DFT results

With r2SCAN, we obtain for an O atom (bonded to 3 In and 1 Zn; 3.06 Å from the defect) at an O vacancy (charge +2; the missing O was bonded to 4 In and 1 Zn; nearest metals In at 2.3 Å, In at 2.3 Å, Zn at 2.4 Å, In at 2.4 Å and In at 2.5 Å) in a-In-Zn-O (cation ratio In:Zn = 2:1) (remark: not checked against measurements; a learned potential made the glass; without the cell's charged background, about 0.2 eV higher per unit of positive charge; with the core hole its sign may differ) an initial-state O 1s core-level binding energy shift relative to the O average in the defect-free film of 0.81 eV and a ΔE_B(O 1s, initial state) with respect to the same site in the defect-free cell of 0.53 eV.

With r2SCAN, we obtain for an O atom (bonded to 1 In and 3 Zn; 2.83 Å from the defect) at an O vacancy (charge 0; the missing O was bonded to 1 In and 3 Zn; nearest metals Zn at 1.7 Å, Zn at 1.7 Å, Zn at 1.7 Å, In at 2.5 Å and In at 3.4 Å) in a-In-Zn-O (cation ratio In:Zn = 1:5) (remark: not checked against measurements; a learned potential made the glass; with the core hole its sign may differ) an initial-state O 1s core-level binding energy shift relative to the O average in the defect-free film of 0.12 eV and a ΔE_B(O 1s, initial state) with respect to the same site in the defect-free cell of 0.06 eV.